First-principles data

The (11$\bar{2}$0) surface of Al$_2$GaPAs$_2$ (P3m1, No. 156) (4.0 Å thick film) was studied in PBE+D3(BJ), where its electron affinity equals 3.70 eV. The (110) surface of γ-CuTi (P4/nmm, No. 129) (8.8 Å thick film) was studied in PET-OMat-S (machine-learned potential), where its surface energy σ equals 1.84 J m-2. A sheet of ReW$_3$S$_6$Se$_2$ (Cm, No. 8) (1 monolayer) was studied in PBE+D3(BJ), where its formation energy from the elements equals -0.60 eV/atom. The (001) surface of B1 AlN (6.1 Å thick film) was studied in DFT (PBEsol), where its electron affinity equals 1.66 eV. As measured, AlN (P63mc) has an electron affinity of 1.9 eV. A neutral magnesium vacancy (VMg) (site 1 of 2) in ordered Mg$_{0.6}$Zn$_{0.4}$O (R$\bar{3}$m, No. 166) (supercell size: 40 atoms) was studied in r2SCAN meta-GGA, where its calculated E$_{gap}$ (HOMO-LUMO) equals 0.000 eV. Within AM05, TiHfZr$_2$O$_8$ (Immm, No. 71) (remark: doubtful: it includes the strain energy of another functional's geometry) is found to have a formation energy from the elements of -3.34 eV/atom. Within PET-MAD-S 1.6+D3(BJ) (machine-learned potential), the (10$\bar{1}$0) surface of LiNa$_2$F$_3$ (P$\bar{3}$m1, No. 164) (5.5 Å thick film) is found to have a surface energy σ of 0.94 J m-2. BaSrTi2O6 (Cm) was studied in HSE06 hybrid DFT, where its calculated largest E$_g$ near the Fermi energy equals 3.782 eV and its calculated E$_{gap}$ (HOMO-LUMO) equals 3.782 eV. In experiments on Ba0.5Sr0.5TiO3 (alloy, Pm-3m), the optical gap is 3.96 eV (film). Within DFT (PBE), the (110) surface of TiSi (Fm$\bar{3}$m, No. 225) (5.4 Å thick film) is found to have a surface energy σ of 1.93 J m-2. Within DFT (PBEsol), a neutral zinc vacancy (VZn) in ZnCdMgS$_3$ (P3m1, No. 156) (supercell size: 24 atoms) (remark: doubtful: the moment doesn't fit the electron count, so bands are partly filled on this k-mesh) is found to have a calculated largest E$_g$ near the Fermi energy of 1.736 eV and a calculated E$_{gap}$ (HOMO-LUMO) of 0.000 eV. Within r2SCAN meta-GGA, Ni2Cu5 (C2/m) is found to have a minimum distance between any two atoms of 2.478 Å. Within DFT (PBEsol), a (001) film of CdO (slab thickness of about 7 Å) (remark: doubtful) is found to have a mean nearest-neighbour distance of 2.327 Å. A sheet of SnZrS$_4$ (P2/m, No. 10) (4-layer-thick film) was studied in r²SCAN+rVV10, where its ionisation energy equals 6.77 eV. Within DFT (PBEsol), the (11-20) surface of MgZnNF (P-6m2) (7.0 Å film) is found to have an electron affinity of 3.18 eV. The (11$\bar{2}$0) surface of ordered Sn$_{0.5}$Ge$_{0.25}$Si$_{0.25}$ (P3m1, No. 156) (H-terminated 6.4 Å slab) was studied in SevenNet-l3i5 (machine-learned potential), where its surface energy referenced to the bulk and molecular H$_2$ equals 0.491 J m-2. Within PBE+D3(BJ), a bromine-for-selenium substitution (BrSe) (site 6 of 7) in Pt$_3$TiSSe$_7$ (Pm, No. 6) (14.3% Br-doped) is found to have an average DOS within approximately ±0.4 eV of the Fermi level of 0.378 states/eV per atom.